Al3CuPd2 (P4/mmm) was studied in r2SCAN, where its absorption cross section per particle volume (C_abs/V) for a small sphere immersed in water, 400 to 700 nm equals 20 μm²/μm³ and its absorption cross section per particle volume (C_abs/V) for a small sphere immersed in water, 700 to 1350 nm equals 5.0 μm²/μm³.
Within r2SCAN, AuCu4Y5 (P4/mmm) is found to have an absorption cross section per particle volume (C_abs/V) for a small sphere immersed in water, 400 to 700 nm of 30 μm²/μm³ and an absorption cross section per particle volume (C_abs/V) for a small sphere immersed in water, 700 to 1350 nm of 6.0 μm²/μm³.